Computed values

## wurtzite GaN, H at an interstitial site next to a Ga monovacancy, charge 0, spin 1, about Cs symmetry, nucleus: Ga with 4 N at 1.93 to 1.94 Å, 1.94 Å from the atom with the most spin, mean of 2 alike
r²SCAN on HSE06 geometries results
remark: the isotropic part lacks core polarization; in a test radical the isotropic part was over 25% off the all-electron value
⁶⁹Ga isotropic hyperfine coupling: -49.5 MHz
anisotropic part (A∥ − a_iso)/2 of the ⁶⁹Ga hyperfine interaction: 1.72 MHz

## amorphous In-Ga-Zn oxide (In:Ga:Zn = 2:1:1), O atom (bonded to 2 In and 2 Zn; 2.43 Å from the defect) at interstitial H (charge -1; as H on metal; nearest metals Zn at 1.7 Å, In at 2.0 Å, Ga at 2.7 Å, In at 3.2 Å and In at 3.3 Å)
LAK on r²SCAN geometries results
remark: such values missed their lab check; a learned potential made the glass; usually not the lowest form at this charge
¹⁷O NMR quadrupolar coupling parameter C_Q: -2.97 MHz

## the reaction CH3CH* → CH3C* + H* on Mo/Si-terminated tetragonal MoSi2(110)
optB88-vdW//rev-vdW-DF2 results
remark: the same calculation in rev-vdW-DF2 missed its lab check
Ea from the adsorbed reactant: 0.15 eV

## cubic C [Fd-3m], substitutional Ti atom, charge -1, spin 1/2, about D2d symmetry, nucleus: C with 4 C at 1.52 to 1.54 Å, 5.06 Å from the atom with the most spin, mean of 8 alike
PBEsol on HSE06 geometries results
carbon-13 contact hyperfine coupling: 4.57 MHz
axial component b of the carbon-13 hyperfine tensor (A∥ = a + 2b): 0.05 MHz
local spin population from Voronoi analysis: 0.001 electrons

## water-induced Y–O bond scission in aqueous Y(OH)2(H2O)-OY(OH)2(H2O) (a molecular model of Y2O3), microsolvated by 3 additional waters, hydrolysis in pure water
ωB97M-V/SMD//B3LYP-D4 results
remark: this method missed its lab check; includes the metal's uptake of water; the metal may hold too few waters; forms with a further bridge, which can be much lower, were left out
G_rel of the reactant complex (RC) at 25 °C, with the infinitely separated reactants set to zero: -45.1 kJ/mol
Gibbs free energy of the product complex relative to the separated reactants at 25 °C: -6.1 kJ/mol

## polar orthorhombic (Pca21) HfO2 with La on 12.5% of the cation sites and compensating vacancies on 3.12% of the O sites, with the dopants clustered on neighbouring sites, stress-free, Hf28La4O62 cell, single domain, axis 1 the long one and 3 along the polarization as counted from fluorite
LDA results
remark: not checked against measurements; the polar phase is strongly distorted; functionals disagree widely
e33 piezoelectric coefficient: -0.82 C m⁻²

## orthorhombic TlLi2 [Cmcm], r2SCAN-relaxed structure, a < c < b
r²SCAN results
ballistic conductance per unit area across the (001) plane: 0.605 ×10¹⁵ S/m²
ballistic conductance per unit area across the (100) plane: 0.490 ×10¹⁵ S/m²
ballistic conductance per unit area across the (010) plane: 0.399 ×10¹⁵ S/m²
ballistic conductance per unit area across the (110) plane: 0.491 ×10¹⁵ S/m²
ballistic conductance per unit area across the (101) plane: 0.549 ×10¹⁵ S/m²
ballistic conductance per unit area across the (011) plane: 0.582 ×10¹⁵ S/m²

## cubic CoSi2 [Fm-3m], Re replacing Si
PBEsol results
remark: not checked against measurements
relative formation energy of Re (most stable site = 0) under extreme Co-rich conditions, at which a native defect forms at no energy cost: 0.22 eV
relative formation energy of Re (most stable site = 0) under extreme Si-rich conditions, at which a native defect forms at no energy cost: 0.65 eV
relative formation energy of Re (most stable site = 0) at chemical potentials midway between the two limits: 0.44 eV

## Ru(0001) fully covered with fcc-site H, C atom (in C2H2F3O2; bonded to 3 F and C) of reacted CF3COOH (turned into C2H2F3O2 (with H from the slab, on Ru)), adsorbed at an areal density of 0.99/nm²
r²SCAN+rVV10 results
remark: other products may be lower
C–F bond length: 1.34 Å
C-C bond distance: 1.53 Å
vertical position with respect to the top non-H surface atom prior to adsorption: 3.7 Å

## gas-phase reaction CH3C(O)OH + Si(OCH3)(OSiH3)3 → Si(OH)(OSiH3)3 + CH3OC(CH3)O, second reactant: a molecular model of a methoxy group; surface modeled: silica
transition-state theory with Eckart tunneling on PBE0-D3(BJ)//ωB97X-D3(BJ) results
remark: not checked against measurements
log10(k∞/cm³ molecule⁻¹ s⁻¹) at 100 °C: -50.8
log10(k∞/cm³ molecule⁻¹ s⁻¹) at 200 °C: -43.5
log10(k∞/cm³ molecule⁻¹ s⁻¹) at 300 °C: -38.7
log10(k∞/cm³ molecule⁻¹ s⁻¹) at 400 °C: -35.3

## aqueous conversion of [Cu(HO2)2(H2O)3] (square pyramidal, doublet, ligand bound by 2 O, protonated at O ×2) to [Cu(HO2)2(H2O)4] (octahedral, doublet, ligand bound by 2 O, protonated at O ×2), balanced by liquid water; ligand, in any protonation state: peroxide
LC-ωPBE-D3(BJ)/SMD//B3LYP-D4 with no outer waters results
remark: not checked against measurements
standard Gibbs energy change at 25 °C: 16.6 kJ/mol

## monoclinic SrAs3 [C2/m], r2SCAN-relaxed structure, c < b < a
r²SCAN results
remark: without dispersion, so weakly bound layers or chains may lie too far apart; its Fermi surface is small, so slight doping could change this greatly
⟨vF⟩: 3.47 ×10⁵ m/s

## bare Si(100), with buckled dimers (p(2×2)), etch step (*Si)2(*SiBr)SiBr → (*Si)2SiBr2 + *Si (Br moving from its neighbour; once the site has reacted with 1 Br2), 1.18 nm² cell
rev-vdW-DF2//r²SCAN+rVV10 results
remark: not checked against measurements; other bonds change too; the product isn't quite the equation's
reaction energy: 0.35 eV

## polar orthorhombic (Pca21) HfO2 with Al on 6.25% of the cation sites and compensating vacancies on 1.56% of the O sites, (111) film at -1% biaxial strain, one quasi-random Hf30Al2O63 cell, uniform polarization reversal with the polar and spacer layers swapping roles
PBEsol results
remark: not checked against measurements; another path to the same state is lower
transition-state energy for polarization switching, relative to the initial polar state: 51.4 meV per formula unit

## surface reaction CH3CCH* + O* ⟶ CH2CCH* + OH* on the W(110) slab
rev-vdW-DF2 results
remark: this method missed its lab check
activation energy relative to the separately adsorbed reactants: 1.71 eV

## AlHI2/RuAl(100) (Al-terminated)
rev-vdW-DF2 results
remark: this method missed its lab check on binding energies
harmonic Gibbs free energy of adsorption at 10 Pa and 200 °C: -1.39 eV
harmonic Gibbs free energy of adsorption at 10 Pa and 300 °C: -1.11 eV
harmonic Gibbs free energy of adsorption at 10 Pa and 400 °C: -0.83 eV

## gaseous tris(acetylacetonato)aluminium (Al(acac)3), Al atom (bonded to 6 O), isolated molecule
PBEsol ΔSCF on r²SCAN+rVV10 geometries results
remark: its lab check passed, but lacked some of these elements
XPS chemical shift of Al 2p3/2 vs. Al bonded to 3 Cl in AlCl3(g): -3.45 eV

## 4H-SiC, Be replacing C, at the k site of C, total magnetic moment 2 μ_B for q = 0 and 1 μ_B for q = -1
DD-r²SCAN results
remark: the same atoms are lower as another defect; the spin is unsure; such values missed their lab check
full width at half maximum of the emission band at 0 K for electron capture at charge 0: 0.39 eV
free-to-bound emission linewidth at 0 K (hole capture in charge state -1): 0.39 eV

## tetragonal ZnCdPt2 [P4/mmm]
r²SCAN with spin–orbit coupling results
remark: not checked against measurements
Fermi surface area (both spin channels included): 25.3 Å⁻²
⟨vF⟩: 11.5 ×10⁵ m/s
density of states at the Fermi level: 0.232 states/(eV atom)

## amorphous indium gallium zinc oxide with an atomic ratio of In:Ga:Zn = 3:1:2, O atom (bonded to 3 In and 1 Ga; 2.35 Å from the defect) at interstitial H (charge -1; as H on metal; nearest metals In at 1.8 Å, Ga at 2.2 Å, Zn at 2.3 Å, In at 3.1 Å and In at 3.3 Å)
HSE06 on r²SCAN geometries results
remark: such values missed their lab check; a learned potential made the glass; usually not the lowest form at this charge
¹⁷O NMR quadrupolar coupling parameter C_Q: -3.79 MHz

## 3C-SiC (F-43m) with Al on 6.25% of the Si sites (3.0×10²¹ cm⁻³), periodic array of neutral dopants, at the undoped r2SCAN lattice, no spin-orbit coupling
LAK on r²SCAN geometries results
remark: not checked against measurements
doped-to-undoped band velocity ratio at the Fermi surface, corrected for supercell band folding: 0.93
Bloch spectral weight of the unfolded band at the Fermi level EF: 79 %
relative Al weight in the band's Fermi-surface states: 4.4 %
band weight on replaced host atom (undoped, at FS): 1.8 %

## a-Si3N4 with 4.3 NH2/nm² and 4.3 NH/nm², reaction [C2F3O2]* + HfCp(NMe2)3 → NMe2* + [C2F3O2]Hf(C5H5)(NMe2)2 (HfCp(NMe2)3 = (cyclopentadienyl)tris(dimethylamido)hafnium) at a full inhibitor layer of CF3COOH (bound by CF3COOH + NH2* → C2O2F3* + NH3; 3.4 per nm²), less one molecule per cell,, A = 1.16 nm², P = 10 Pa
transition-state theory on rev-vdW-DF2//r²SCAN+rVV10 results
remark: not checked against measurements; a higher saddle may lie on the way; an unconfirmed saddle; its edge-sharing tetrahedra may be unusually reactive; one patch of a glass that a learned potential made; the slab has a lower form; with estimated vibrations
log10(k/s⁻¹) from the adsorbed state at 250 °C: -24.2

## gas-phase dissociative electron attachment e⁻ + AuMe(N2) → AuMe⁻ + N2
ωB97M-V//ωB97X-D3(BJ) results
remark: not checked against measurements
thermochemical threshold at 0 K: 0.04 eV

## clean Mo(110), reaction HfCl4 → HfCl4* (between the inhibitors) at a full inhibitor layer of 3-hexyne (bound by hexyne → C6H9* + ½ H2; 3.3 per nm²), less one molecule per cell,, A = 1.54 nm², P = 10 Pa
transition-state theory on r²SCAN+rVV10 results
remark: not checked against measurements; from a constrained structure, not a true saddle; the top may be a constrained point on the way into the layer; with estimated vibrations
lg(A/s⁻¹) for the forward reaction of the adsorbed reactant, T = 250 °C: 12.8
log10(k/s⁻¹) from the adsorbed state at 250 °C: 10.6

## bare Co(0001), ordered monolayer of the alcohol C4H10O (R-OH → RO* + ½ H2, R = butyl), 4.76 molecules per nm², 1 per cell
optB88-vdW on rev-vdW-DF2 geometries results
remark: not checked against measurements
reaction energy per molecule relative to the uncoated surface and gas-phase molecules (negative = favorable): -1.17 eV

## Pca2₁ ZrO2 with Lu on 12.5% and Ta on 12.5% of the cation sites, stress-free, single Zr24Lu4Ta4O64 special quasirandom structure, collective polarization reversal through the Pbcm intermediate with oxygen crossing the cation planes
HSE06 on r²SCAN+rVV10 geometries results
computed electronic band gap (at the transition state): 5.07 eV

## amorphous indium gallium zinc oxide with an atomic ratio of In:Ga:Zn = 1:2:1, O atom (bonded to 1 In, 1 Ga and 1 Zn; 3.12 Å from the defect) at interstitial H (charge -1; as H on metal; nearest metals Zn at 1.7 Å, In at 2.0 Å, In at 2.6 Å, Zn at 3.0 Å and Ga at 3.1 Å)
LAK on r²SCAN geometries results
remark: such values missed their lab check; a learned potential made the glass; usually not the lowest form at this charge
¹⁷O NMR quadrupolar coupling parameter C_Q: 3.52 MHz

## anatase-phase TiO2 in which 1 Mg and 2 Ta replace Ti atoms in a cell of 8 formula units, lowest-energy configuration found, relaxed at zero stress, space group Cm, ideal anatase axes a ≤ b, single domain, clamped, 0 K
LDA results
remark: the same calculation in r2SCAN+rVV10 missed its lab check
average static permittivity ⟨εs⟩: 45.3
a-axis static dielectric constant: 57.3
static κ along the b axis: 58.7
c-axis static dielectric constant: 20.0

## methylated amorphous SiO2 (a model of SiOCH), with 2.8 Si-CH3 and 1.4 OH per nm², H2O adsorbed on a full inhibitor layer of (dimethylamino)trimethylsilane (bound by SiMe3(NMe2) + H* → SiC3H9* + C2H7N; 0.7 per nm²), 1.45 nm² cell
transition-state theory on ωB97M-V//r²SCAN+rVV10 results
remark: r2SCAN+rVV10 missed its lab check on layers' densities and losses; one patch of a glass that a learned potential made; the slab may have a lower form
Ea(molecular desorption, 250 °C) in the Arrhenius rate law: 0.20 eV
lg(k_des/s⁻¹), molecular desorption, T = 150 °C: 12.0
lg(k_des/s⁻¹), molecular desorption, T = 250 °C: 12.4
lg(k_des/s⁻¹), molecular desorption, T = 350 °C: 12.7
lg(k_des/s⁻¹), molecular desorption, T = 450 °C: 12.9

## a shorted capacitor of wurtzite Al0.67Sc0.33N (0001) between Pt(111) electrodes, 8 cation planes thick, ordered alloy with zigzag chains of the rarer cation, fcc Pt strained to fit the film, abrupt single-domain model, with 2/3 N added for each outermost cation at its top interface, polarized away from the top interface
r²SCAN+rVV10 results
remark: the same calculation in HSE06 missed its lab check; an electrode reconstructed
conduction-band offset from the electrode Fermi level (P away from the interface): 2.33 eV
n-type Schottky barrier with polarisation pointing towards the interface: 2.13 eV
p-type SBH (polarization away from the interface): 0.94 eV
φBp at the interface where P points from the film into the electrode: 1.14 eV

## an extra Zn atom in amorphous CaMgSi2O6, charge 0, mean over cells' lowest sites
DD-PBE0 on r²SCAN geometries results
remark: not checked against measurements; a learned potential made the glass
E_sol (ref. free Zn atom): 0.89 eV

## elementary step HCOOH* + F* ⟶ HCOO* + HF* on F-precovered Ir(111) at 11.6 F per nm², in-plane cell area 1.03 nm²
optB88-vdW//rev-vdW-DF2 results
remark: the same calculation in rev-vdW-DF2 missed its lab check on clean surfaces' barriers; only an estimate, as no saddle converged
activation energy relative to the separately adsorbed reactants: 0.59 eV
ΔΔE_TS (covered − clean, each vs. gas phase): -0.14 eV